transition-state theory on optB88-vdW//r2SCAN+rVV10 (no better than guessing on published processes) gives the initial uptake of tricarbonyl(trimethylenemethane)ruthenium after the inhibitor butylamine (100 Pa; a layer with a one-molecule gap in each cell wherever it stays) on bare Ru(0001) versus methylated amorphous SiO2 (a model of SiOCH), with 2.8 Si-CH3 and 1.4 OH per nm² (precursor at 10 Pa) (remark: r2SCAN+rVV10 missed its lab check on sticking probabilities; first steps on ideal surfaces, not a film's selectivity; one patch of a glass that a learned potential made; the limits are for a further step that takes 1 s or no time; the slab may have a lower form; this approach missed its lab check on selectivity; uptake on Ru(0001) may be too high; uptake on SiOCH may be too low) a lower bound on the base-10 logarithm of the uptake rate on Ru(0001) relative to SiOCH at 250 °C of 7.5, a lower bound on the base-10 logarithm of the uptake rate on Ru(0001) relative to SiOCH at 350 °C of 7.0, a maximum log10 ratio of uptake rates, Ru(0001) over SiOCH, at 250 °C (upper bound) of 9.1 and a maximum log10 ratio of uptake rates, Ru(0001) over SiOCH, at 350 °C (upper bound) of 10.5.